Relaxed structures from a DFT study of a Si vacancy near the interface of SiO2 on 4H-SiC(1-100)

They can include metastable forms and reference structures, such as a clean host or a free molecule. Learned potentials proposed many of the starting structures, and made any amorphous part.

A periodic cell (C80H4O69Si111, net moment 2 μB), relaxed in r2SCAN:
264
Lattice="12.3112 0 0 0 10.0772 0 -0.1149 0.7693 25.09" pbc="T T T"
C 4.598 7.523 0.125
Si 7.605 5.173 0.166
C 7.754 7.071 0.177
C 1.465 7.168 0.202
H 2.993 10.036 0.168
Si 10.698 5.134 0.35
Si 1.327 5.278 0.282
C 10.726 7.025 0.361
C 2.908 4.548 0.978
Si 6.171 7.786 1.029
Si 2.959 2.667 1.11
Si 6.083 2.674 1.149
C 9.127 4.538 1.135
Si 3.032 7.759 1.09
C 6.163 9.68 1.129
Si 12.249 2.64 1.167
Si 9.16 2.694 1.231
C 6.272 4.491 1.208
C 12.216 4.525 1.199
Si 9.202 7.753 1.187
Si 12.262 7.75 1.17
C 3.005 9.636 1.191
C 9.176 9.645 1.17
C 12.206 9.623 1.185
Si 1.46 0.171 2.043
Si 4.576 0.187 2.001
C 1.473 2.049 2.042
C 4.522 2.083 1.985
Si 7.657 0.185 2.084
Si 10.701 0.176 2.094
C 7.627 2.068 2.083
C 10.712 2.068 2.081
Si 3.099 5.238 2.802
C 6.153 7.119 2.835
Si 6.135 5.221 2.9
Si 9.176 5.206 2.92
Si 12.266 5.192 2.943
C 3.06 7.119 2.865
C 9.205 7.103 2.939
C 12.28 7.092 2.93
Si 1.504 2.694 3.801
Si 4.561 2.701 3.777
Si 7.648 2.701 3.835
Si 10.731 2.695 3.839
C 1.542 4.585 3.756
C 4.584 4.593 3.763
C 7.66 4.59 3.834
C 10.723 4.583 3.825
Si 1.517 7.723 3.799
Si 4.603 7.742 3.752
Si 7.663 7.731 3.804
Si 10.745 7.725 3.829
C 1.493 9.611 3.815
C 4.588 9.629 3.785
C 7.662 9.616 3.84
C 10.728 9.613 3.85
Si 3.042 0.173 4.683
Si 6.116 0.179 4.695
Si 9.197 0.175 4.731
Si 12.276 0.173 4.716
C 3.037 2.071 4.685
C 6.1 2.074 4.681
C 9.194 2.072 4.724
C 12.278 2.074 4.707
C 4.597 7.117 5.548
Si 1.525 5.216 5.567
Si 4.581 5.221 5.553
Si 7.667 5.222 5.598
Si 10.736 5.218 5.595
C 1.516 7.108 5.584
C 7.669 7.114 5.584
C 10.746 7.109 5.602
Si 3.04 2.696 6.459
Si 6.117 2.699 6.45
Si 9.207 2.701 6.494
Si 12.277 2.7 6.477
C -0.028 4.59 6.47
C 3.054 4.587 6.472
C 6.113 4.588 6.451
C 9.21 4.59 6.492
Si -0.027 7.733 6.488
Si 3.06 7.734 6.464
Si 6.131 7.74 6.46
Si 9.208 7.739 6.486
C 3.045 9.624 6.466
C 6.127 9.627 6.47
C 9.21 9.627 6.501
C 12.28 9.622 6.491
C 4.583 2.072 7.321
C 7.658 2.076 7.349
Si 4.586 10.254 7.345
C 1.497 2.074 7.353
C 10.752 2.083 7.394
Si 1.506 10.256 7.367
Si 7.667 10.259 7.366
Si 10.751 10.261 7.392
Si 6.119 5.221 8.222
C 6.145 7.114 8.232
Si 3.055 5.218 8.265
Si 9.213 5.225 8.265
Si 12.272 5.221 8.265
C -0.033 7.114 8.277
C 3.064 7.113 8.255
C 9.214 7.118 8.265
Si 1.49 2.694 9.124
Si 4.592 2.701 9.074
Si 7.662 2.705 9.118
C 1.494 4.585 9.143
C 7.655 4.593 9.09
Si 1.517 7.739 9.145
Si 4.624 7.729 9.132
Si 7.677 7.746 9.146
C 1.503 9.626 9.15
C 4.597 9.613 9.114
C 7.681 9.631 9.141
Si 10.755 2.711 9.183
C 4.607 4.59 9.156
C 10.738 4.603 9.204
Si 10.736 7.745 9.178
C 10.759 9.634 9.173
C 3.054 2.045 9.912
C 6.109 2.069 9.956
C 9.197 2.078 10.016
Si 3.063 10.225 10.003
Si 6.129 10.262 9.99
Si 9.22 10.271 10.045
C -0.011 2.096 10.108
Si -0.02 10.268 10.083
Si 7.651 5.234 10.837
Si 1.489 5.234 10.915
C 1.524 7.125 10.927
C 4.67 7.113 10.921
C 7.686 7.133 10.933
Si 4.652 5.219 10.971
Si 10.729 5.256 11.015
C 10.719 7.149 10.99
Si 3.041 2.699 11.611
Si 6.07 2.676 11.71
C 3.041 4.588 11.74
Si 9.214 2.685 11.788
C 6.212 4.55 11.85
C 9.128 4.561 11.763
Si 3.117 7.699 11.767
Si -0.024 7.763 11.81
Si 6.179 7.802 11.829
C 3.08 9.569 11.787
C 6.142 9.676 11.759
C 9.228 9.694 11.839
Si -0.009 2.754 11.929
C -0.039 4.65 11.936
Si 9.182 7.816 11.873
C -0.014 9.626 11.884
C 4.52 2.09 12.592
C 7.608 2.119 12.626
C 1.618 2.049 12.651
C 10.738 2.09 12.715
Si 1.576 10.22 12.686
Si 4.596 10.276 12.65
Si 7.653 10.331 12.67
Si 10.77 10.295 12.8
O 8.708 4.947 13.136
O 3.296 6.931 13.223
O 12.246 7.106 13.315
Si 3.006 5.339 13.445
Si 7.164 4.453 13.512
O 6.392 7.501 13.461
O 8.983 7.565 13.508
Si 0.096 5.51 13.628
H 10.666 2.486 13.739
O 7.315 2.841 13.88
O 2.13 2.523 13.952
Si 3.774 2.779 14.127
H 4.629 9.818 14.055
O 1.584 5.254 14.194
O 1.742 9.71 14.214
O 7.617 9.726 14.187
O 4.02 4.407 14.32
Si 7.666 8.097 14.337
O 10.85 9.853 14.382
O 6.662 5.141 14.848
O 11.434 5.103 14.85
O 4.21 2.094 15.498
O 2.827 7.744 15.739
Si 1.793 9.004 15.663
O 7.673 7.83 15.933
Si 11.22 9.437 15.913
O 0.266 8.538 15.974
Si 11.409 4.706 16.421
Si 6.16 5.168 16.381
O 11.09 3.12 16.507
O 5.118 6.41 16.476
O 9.982 8.697 16.61
O 2.326 10.113 16.732
O 11.555 0.634 16.838
Si 4.021 7.528 16.831
Si 4.25 2.852 16.929
O 5.554 3.781 16.95
O 3.03 3.892 17.149
O 10.203 5.492 17.137
O 4.661 9.027 17.093
O 0.521 4.943 17.206
O 7.497 5.27 17.235
Si 8.529 8.373 17.241
Si 11.777 2.051 17.51
O 1.024 2.429 17.732
Si 3.629 10.16 17.711
O 4.231 1.575 17.934
Si 1.61 3.936 17.901
Si 8.85 5.558 18.022
O 7.809 9.667 17.96
O 3.273 7.111 18.214
O 8.692 7.166 18.349
O 11.146 2.192 18.985
O 8.935 4.394 19.165
O 3.207 9.61 19.178
O 1.9 4.302 19.454
Si 3.362 8.033 19.547
Si 8.062 10.235 19.496
O 9.64 9.834 19.611
O 7.947 1.816 19.789
O 4.852 7.8 20.12
Si 8.612 3.277 20.329
O 11.733 8.197 20.32
O 2.121 7.626 20.473
O 7.055 9.345 20.465
Si 11.357 2.206 20.593
Si 10.711 9.408 20.741
Si 1.286 4.377 20.953
O 0.423 5.757 21.035
Si 0.636 7.365 21.047
O 11.569 0.671 21.085
O 9.965 2.845 21.12
O 0.288 3.104 21.124
Si 6.129 8.112 21.058
O 6.93 6.708 21.256
O 7.8 4.198 21.43
O 9.703 8.978 21.923
O 2.518 4.302 22.077
Si 7.799 5.663 22.159
O 9.242 6.434 22.345
O 5.475 8.433 22.497
O 0.62 7.9 22.558
Si 9.385 7.903 23.053
O 2.907 9.043 23.057
Si 4.451 9.082 23.544
Si 1.394 8.812 23.62
O 4.949 10.644 23.637
Si 2.559 4.5 23.702
O 7.287 5.471 23.698
O 0.739 10.315 23.679
O 7.636 0.915 23.837
O 10.468 0.864 23.879
O 1.157 5.306 23.913
O 8.004 8.256 23.885
H 10.645 5.479 24.033
O 10.658 8.124 24.037
Si 6.162 1.166 24.521
Si 11.952 1.034 24.562
Si 9.052 1.207 24.595
O 2.727 3.104 24.558
O 5.969 2.771 24.738
O 3.574 5.48 24.712
O 12.165 2.653 24.775
O 9.064 2.827 24.818

A periodic cell (C80H4O69Si111, charge -2), relaxed in r2SCAN:
264
Lattice="12.3112 0 0 0 10.0772 0 -0.1149 0.7693 25.09" pbc="T T T"
C 4.59 7.438 0.112
Si 7.528 5.158 0.228
C 7.736 7.066 0.203
C 1.469 7.175 0.202
H 2.992 10.042 0.189
Si 1.33 5.285 0.267
Si 10.689 5.135 0.362
C 10.724 7.028 0.368
C 2.899 4.536 0.952
Si 3.109 7.763 1.048
Si 6.1 7.77 0.992
Si 2.964 2.659 1.111
C 9.133 4.543 1.138
C 6.179 9.682 1.149
Si 12.247 2.649 1.175
Si 9.153 2.706 1.242
Si 6.09 2.753 1.152
C 6.169 4.527 1.179
C 12.22 4.533 1.199
Si 9.186 7.749 1.181
Si 12.271 7.75 1.16
C 2.989 9.645 1.214
C 9.181 9.643 1.181
C 12.206 9.626 1.195
Si 1.464 0.179 2.044
Si 4.584 0.188 1.989
C 4.525 2.081 1.988
Si 7.654 0.195 2.083
Si 10.699 0.178 2.094
C 1.466 2.057 2.051
C 7.635 2.063 2.09
C 10.715 2.07 2.09
Si 3.128 5.239 2.761
Si 6.131 5.2 2.821
C 6.155 7.116 2.836
Si 9.166 5.2 2.914
Si 12.273 5.194 2.938
C 3.069 7.118 2.857
C 9.207 7.102 2.943
C 12.284 7.094 2.931
Si 4.614 7.732 3.731
Si 1.508 2.701 3.797
Si 4.564 2.705 3.759
Si 7.65 2.713 3.82
Si 10.733 2.698 3.837
C 1.551 4.59 3.754
C 4.588 4.589 3.765
C 7.659 4.596 3.846
C 10.728 4.585 3.829
Si 1.533 7.72 3.777
Si 7.652 7.726 3.785
Si 10.745 7.723 3.817
C 1.494 9.61 3.821
C 4.59 9.625 3.79
C 7.667 9.613 3.848
C 10.731 9.612 3.857
Si 3.049 0.172 4.67
Si 6.118 0.178 4.682
Si 9.195 0.177 4.723
Si 12.28 0.172 4.709
C 3.039 2.069 4.688
C 6.103 2.073 4.682
C 9.198 2.072 4.731
C 12.281 2.074 4.713
Si 4.588 5.218 5.531
Si 1.534 5.216 5.551
Si 7.671 5.22 5.582
Si 10.74 5.217 5.588
C 1.521 7.108 5.583
C 4.601 7.115 5.551
C 7.674 7.113 5.588
C 10.75 7.109 5.605
Si 3.045 2.697 6.447
Si 6.12 2.7 6.435
Si 6.135 7.737 6.447
Si -0.031 2.701 6.47
Si 9.21 2.703 6.486
C -0.022 4.59 6.473
C 3.058 4.587 6.474
C 6.117 4.587 6.454
C 9.216 4.591 6.501
Si -0.022 7.731 6.476
Si 3.067 7.732 6.451
Si 9.209 7.738 6.475
C -0.028 9.621 6.495
C 3.048 9.622 6.469
C 6.13 9.626 6.473
C 9.215 9.626 6.505
C 4.587 2.071 7.322
Si 4.59 10.253 7.335
C 1.501 2.073 7.356
C 7.661 2.075 7.351
C 10.756 2.083 7.399
Si 1.511 10.255 7.358
Si 7.67 10.258 7.356
Si 10.754 10.26 7.384
Si 6.124 5.219 8.211
C 6.149 7.112 8.236
Si -0.035 5.22 8.256
Si 3.059 5.217 8.254
Si 9.218 5.224 8.258
C -0.029 7.113 8.278
C 3.067 7.112 8.258
C 9.218 7.118 8.268
Si 1.494 2.693 9.116
Si 4.596 2.7 9.065
Si 7.665 2.704 9.108
C 1.497 4.583 9.145
C 7.658 4.593 9.093
Si 1.521 7.737 9.137
Si 4.627 7.728 9.124
Si 7.68 7.744 9.138
C 4.6 9.612 9.116
C 7.684 9.63 9.143
Si 10.759 2.71 9.176
C 4.612 4.59 9.159
C 10.742 4.602 9.209
Si 10.739 7.744 9.171
C 1.507 9.625 9.152
C 10.763 9.633 9.175
C 3.058 2.044 9.913
C 6.112 2.067 9.957
C 9.2 2.077 10.018
Si 3.066 10.224 9.996
Si 6.132 10.26 9.983
Si 9.223 10.27 10.038
C -0.007 2.095 10.111
Si -0.017 10.267 10.077
Si 7.655 5.233 10.832
Si 1.492 5.233 10.908
C 1.527 7.124 10.929
C 4.673 7.112 10.923
C 7.689 7.132 10.936
Si 4.655 5.218 10.963
Si 10.732 5.255 11.009
C 10.723 7.148 10.993
Si 3.044 2.697 11.605
Si 6.074 2.676 11.703
C 3.043 4.586 11.741
Si 9.216 2.685 11.783
C 9.131 4.561 11.765
Si 3.12 7.697 11.764
Si -0.02 7.76 11.807
Si 6.183 7.8 11.826
C 3.083 9.568 11.789
C 6.145 9.675 11.76
C 9.231 9.693 11.84
Si -0.007 2.752 11.922
C 6.214 4.549 11.852
C -0.036 4.648 11.937
Si 9.185 7.815 11.87
C -0.011 9.624 11.886
C 1.621 2.049 12.649
C 4.524 2.09 12.593
C 7.611 2.118 12.626
Si 4.599 10.275 12.646
C 10.74 2.089 12.714
Si 1.579 10.22 12.681
Si 7.656 10.33 12.665
Si 10.773 10.293 12.794
O 8.71 4.944 13.142
O 3.295 6.93 13.225
O -0.061 7.104 13.317
Si 3.007 5.338 13.44
Si 7.164 4.45 13.508
O 6.395 7.503 13.463
O 8.987 7.566 13.51
Si 0.099 5.507 13.623
H 10.67 2.483 13.738
O 7.318 2.839 13.882
O 2.131 2.52 13.953
Si 3.775 2.779 14.123
H 4.632 9.822 14.053
O 1.586 5.253 14.196
O 1.742 9.72 14.216
O 7.62 9.729 14.187
O 4.018 4.407 14.322
Si 7.67 8.099 14.335
O 10.851 9.853 14.381
O 6.661 5.135 14.849
O 11.436 5.102 14.849
O 4.207 2.099 15.499
O 2.828 7.751 15.737
Si 1.795 9.011 15.662
O 7.677 7.833 15.933
Si 11.219 9.437 15.91
O 0.268 8.542 15.974
Si 11.401 4.702 16.419
Si 6.154 5.173 16.379
O 11.084 3.116 16.501
O 5.115 6.418 16.466
O 9.986 8.691 16.607
O 2.326 10.117 16.735
O 11.551 0.635 16.833
Si 4.02 7.536 16.834
Si 4.238 2.856 16.93
O 5.539 3.79 16.951
O 10.189 5.484 17.128
O 4.662 9.036 17.084
O 3.014 3.89 17.151
O 0.51 4.941 17.208
O 7.487 5.276 17.237
Si 8.531 8.375 17.245
Si 11.764 2.05 17.516
O 1.011 2.429 17.734
Si 3.628 10.16 17.718
O 4.225 1.579 17.933
Si 1.596 3.936 17.914
Si 8.842 5.553 18.029
O 7.816 9.671 17.956
O 3.272 7.12 18.21
O 8.695 7.163 18.345
O 11.126 2.189 18.982
O 8.927 4.382 19.156
O 3.21 9.608 19.179
O 1.886 4.303 19.459
Si 8.058 10.228 19.509
Si 3.369 8.029 19.561
O 9.637 9.829 19.612
O 7.937 1.815 19.785
O 4.864 7.791 20.099
Si 8.589 3.28 20.343
O 11.731 8.199 20.318
O 2.113 7.619 20.455
O 7.05 9.334 20.45
Si 11.336 2.201 20.596
Si 10.701 9.398 20.757
Si 1.269 4.379 20.968
O 0.413 5.765 21.028
O 11.559 0.669 21.076
O 9.946 2.841 21.118
O 0.262 3.11 21.104
Si 0.634 7.374 21.063
Si 6.114 8.115 21.092
O 6.912 6.707 21.272
O 7.782 4.21 21.422
O 9.691 8.971 21.927
O 2.488 4.275 22.077
Si 7.788 5.671 22.195
O 9.241 6.438 22.313
O 5.445 8.479 22.482
O 0.629 7.924 22.555
Si 9.37 7.891 23.068
O 2.911 9.074 23.061
Si 1.416 8.827 23.638
Si 4.452 9.05 23.64
Si 2.519 4.47 23.717
O 7.317 5.46 23.722
O 0.725 10.32 23.677
O 4.965 10.64 23.65
O 7.638 0.921 23.851
O 10.464 0.864 23.883
O 1.114 5.285 23.902
O 7.991 8.227 23.883
H 10.644 5.489 24.042
O 10.652 8.118 24.035
Si 11.947 1.035 24.575
Si 6.155 1.173 24.551
Si 9.047 1.21 24.613
O 2.68 3.067 24.562
O 3.532 5.439 24.67
O 12.154 2.655 24.783
O 5.981 2.78 24.758
O 9.082 2.829 24.83

A periodic cell (C80H4O69Si111, charge -1, net moment 3 μB), relaxed in r2SCAN:
264
Lattice="12.3112 0 0 0 10.0772 0 -0.1149 0.7693 25.09" pbc="T T T"
C 4.619 7.502 0.144
Si 7.632 5.172 0.185
C 7.773 7.072 0.201
C 1.51 7.192 0.211
H 3.036 10.047 0.187
Si 10.767 5.146 0.347
Si 1.51 5.291 0.26
C 10.755 7.038 0.36
Si 6.187 7.787 1.047
Si 3.053 2.785 1.076
C 9.18 4.551 1.139
Si 3.064 7.762 1.115
Si 0.007 2.665 1.157
Si 6.121 2.686 1.155
Si 9.205 2.707 1.236
C 0.001 4.548 1.171
C 6.291 4.503 1.222
Si 9.23 7.76 1.192
Si 12.303 7.762 1.161
C 3.045 9.645 1.211
C 12.248 9.641 1.191
C 6.194 9.683 1.151
C 9.211 9.655 1.18
C 2.879 4.605 1.28
Si 1.505 0.206 2.043
Si 4.607 0.213 2.012
C 1.542 2.086 2.033
C 4.568 2.106 2.004
Si 7.689 0.197 2.091
Si 10.742 0.193 2.093
C 7.67 2.081 2.094
C 10.764 2.087 2.08
Si -0.007 5.206 2.938
Si 6.135 5.234 2.911
Si 9.199 5.216 2.921
C -0.008 7.109 2.934
C 3.072 7.147 2.916
C 6.164 7.131 2.859
C 9.223 7.115 2.95
Si 3.066 5.263 2.954
Si 1.531 2.716 3.806
Si 4.586 2.72 3.788
Si 7.674 2.716 3.839
Si 10.761 2.711 3.837
C 4.602 4.611 3.822
C 7.677 4.605 3.841
C 10.748 4.599 3.825
Si 7.679 7.743 3.811
Si 10.766 7.738 3.829
Si 1.53 7.752 3.816
Si 4.618 7.764 3.776
C 1.513 9.64 3.827
C 4.611 9.651 3.804
C 1.52 4.605 3.862
C 7.685 9.629 3.852
C 10.752 9.627 3.856
Si -0.016 0.192 4.722
Si 3.063 0.193 4.693
Si 6.139 0.196 4.704
Si 9.22 0.189 4.734
C -0.012 2.089 4.718
C 3.06 2.089 4.702
C 6.128 2.09 4.697
C 9.221 2.086 4.731
Si 1.515 5.233 5.623
Si 4.601 5.235 5.589
Si 7.68 5.234 5.604
Si 10.752 5.231 5.599
C 1.523 7.128 5.61
C 4.61 7.133 5.575
C 7.682 7.126 5.598
C 10.76 7.123 5.611
Si -0.022 2.714 6.486
Si 3.055 2.713 6.469
Si 6.136 2.712 6.461
Si 9.224 2.713 6.498
C 3.064 4.604 6.505
C 6.133 4.601 6.478
C 9.223 4.602 6.501
C 12.279 4.603 6.512
Si -0.018 7.749 6.501
Si 3.07 7.75 6.48
Si 6.145 7.753 6.473
Si 9.221 7.751 6.491
C -0.019 9.637 6.503
C 3.059 9.639 6.481
C 6.143 9.641 6.484
C 9.226 9.639 6.51
C 4.599 2.085 7.334
C 1.51 2.087 7.365
C 7.676 2.088 7.362
C 10.764 2.095 7.407
Si 1.519 10.269 7.375
Si 4.6 10.267 7.354
Si 7.682 10.271 7.372
Si 10.763 10.273 7.398
Si 6.132 5.231 8.241
C 6.154 7.124 8.25
Si 3.064 5.229 8.286
Si 9.221 5.235 8.273
Si 12.271 5.232 8.289
C -0.028 7.126 8.294
C 3.071 7.125 8.274
C 9.222 7.128 8.274
Si 1.498 2.704 9.132
Si 4.603 2.711 9.085
Si 7.673 2.714 9.128
C 7.666 4.602 9.11
Si 4.63 7.739 9.145
C 4.605 9.623 9.127
Si 10.762 2.72 9.193
C 1.499 4.595 9.16
C 4.617 4.6 9.178
C 10.738 4.612 9.226
Si 1.523 7.749 9.156
Si 7.685 7.755 9.154
Si 10.741 7.755 9.188
C 1.511 9.636 9.161
C 7.689 9.64 9.15
C 10.766 9.644 9.182
C 3.062 2.054 9.923
C 6.118 2.076 9.968
C 9.205 2.086 10.031
Si 3.07 10.233 10.013
Si 6.137 10.269 9.999
Si 9.225 10.28 10.05
C -0.005 2.104 10.117
Si -0.014 10.277 10.087
Si 1.492 5.241 10.924
Si 7.655 5.24 10.855
C 1.527 7.132 10.939
C 4.671 7.119 10.935
C 7.688 7.139 10.942
Si 4.655 5.225 10.988
Si 10.726 5.263 11.029
C 10.72 7.156 11.001
Si 3.044 2.705 11.619
Si 6.075 2.68 11.72
Si 9.217 2.691 11.803
C 3.041 4.593 11.755
C 9.128 4.568 11.789
Si 3.117 7.702 11.782
Si -0.022 7.769 11.816
Si 6.18 7.805 11.834
C 3.081 9.574 11.801
C 6.145 9.68 11.769
C 9.227 9.698 11.841
Si -0.008 2.76 11.933
C 6.214 4.554 11.868
C -0.037 4.655 11.937
Si 9.183 7.822 11.879
C -0.012 9.632 11.886
C 4.522 2.094 12.602
C 7.611 2.119 12.64
C 1.618 2.055 12.654
C 10.742 2.091 12.725
Si 1.573 10.228 12.692
Si 4.598 10.28 12.66
Si 7.656 10.33 12.679
Si 10.767 10.294 12.792
O 8.701 4.944 13.164
O 3.287 6.93 13.238
O 12.249 7.112 13.32
Si 7.157 4.449 13.535
Si 2.993 5.339 13.461
O 6.387 7.493 13.463
O 8.98 7.563 13.511
Si 0.084 5.512 13.622
H 10.675 2.478 13.751
O 7.313 2.835 13.896
O 2.126 2.526 13.957
Si 3.77 2.777 14.136
H 4.633 9.822 14.065
O 1.565 5.252 14.206
O 1.718 9.729 14.227
O 7.615 9.718 14.194
O 4.007 4.405 14.335
Si 7.66 8.087 14.339
O 10.817 9.817 14.36
O 11.371 5.095 14.795
O 6.645 5.116 14.879
O 4.199 2.078 15.502
O 2.788 7.753 15.735
Si 1.753 9.007 15.669
O 7.649 7.8 15.929
Si 11.181 9.403 15.889
O 0.231 8.515 15.958
O 10.993 3.093 16.434
Si 11.307 4.681 16.36
Si 6.087 5.168 16.394
O 5.063 6.425 16.441
O 9.952 8.661 16.597
O 11.508 0.617 16.781
Si 3.977 7.539 16.832
O 2.265 10.105 16.758
Si 4.167 2.843 16.932
O 5.45 3.8 16.973
O 2.911 3.848 17.082
O 0.418 4.932 17.127
O 10.086 5.448 17.07
O 4.612 9.039 17.095
Si 8.5 8.348 17.239
O 7.388 5.28 17.296
Si 11.657 2.035 17.467
O 0.889 2.431 17.735
Si 3.57 10.152 17.737
Si 1.496 3.933 17.849
O 4.149 1.578 17.949
O 7.767 9.645 17.929
Si 8.779 5.533 18.025
O 3.238 7.105 18.208
O 8.669 7.146 18.348
O 10.95 2.124 18.905
O 8.881 4.36 19.154
O 3.168 9.586 19.199
O 1.774 4.359 19.369
Si 7.996 10.204 19.476
Si 3.311 8.001 19.565
O 9.566 9.781 19.601
O 7.854 1.787 19.753
O 4.794 7.761 20.141
Si 8.52 3.245 20.317
O 11.66 8.145 20.344
O 2.045 7.592 20.444
O 6.99 9.306 20.422
Si 11.227 2.149 20.509
Si 10.645 9.365 20.733
O 0.131 3.089 20.945
Si 1.17 4.33 20.883
O 11.511 10.711 21.016
O 9.851 2.758 21.101
O 0.344 5.732 21.059
Si 0.582 7.331 21.074
Si 6.085 8.075 21.062
O 6.904 6.686 21.252
O 7.746 4.186 21.422
O 2.349 4.065 21.941
O 9.645 8.986 21.936
Si 7.766 5.648 22.17
O 9.216 6.431 22.324
O 5.497 8.451 22.5
O 0.614 7.92 22.563
Si 9.358 7.889 23.058
O 2.931 9.044 23.051
Si 2.821 4.568 23.448
O 4.102 5.465 23.518
Si 1.424 8.812 23.621
Si 4.467 9.054 23.563
O 7.341 5.45 23.727
O 0.764 10.318 23.675
O 4.974 10.621 23.672
O 7.667 0.91 23.851
O 10.503 0.875 23.887
O 1.434 5.389 23.885
O 7.988 8.245 23.9
H 10.691 5.496 24.027
O 10.639 8.125 24.03
Si 6.189 1.159 24.538
O 2.877 3.276 24.548
Si 11.992 1.049 24.564
Si 9.084 1.214 24.602
O -0.096 2.665 24.771
O 6.021 2.762 24.758
O 9.098 2.833 24.826
